formula  space group  case  method  result
Cu2RhSc  P4/mmm  neutral Sc vacancy, cell size N_atoms = 32  HSE06  density of states within about 0.4 eV of the Fermi level 0.182 states/eV per atom
ScMnFeB2  I-4m2  neutral B vacancy, 25-atom cell  PBEsol  density of states within about 0.4 eV of the Fermi level 0.704 states/eV per atom; spin polarisation near the Fermi level 20.82 %; net spin moment of the cell 13.37 μB; largest spin moment on one atom 1.577 μB
Fe4LuB  P6/mmm  -  r2SCAN  density of states within about 0.4 eV of the Fermi level 0.478 states/eV per atom; spin polarisation near the Fermi level -29.32 %; largest spin moment on one atom 2.766 μB
Ni2PtPdSi4  Pm  -  OFR2  density of states within about 0.4 eV of the Fermi level 0.311 states/eV per atom
Ta4ZrC5  I4/mmm  -  r2SCAN-L  density of states within about 0.4 eV of the Fermi level 0.300 states/eV per atom
SnZnCa  F-43m  -  mTASK  density of states within about 0.4 eV of the Fermi level 0.063 states/eV per atom
Pt3Sr  C2/m  -  PBEsol  density of states within about 0.4 eV of the Fermi level 0.578 states/eV per atom
Co7Rh2Ru3  P3m1  Ag substituting for Ru (site 1 of 3), 11.1% Ag-doped  PBEsol  density of states within about 0.4 eV of the Fermi level 1.155 states/eV per atom; spin polarisation near the Fermi level -14.96 %; net spin moment of the cell 36.09 μB; largest spin moment on one atom 1.783 μB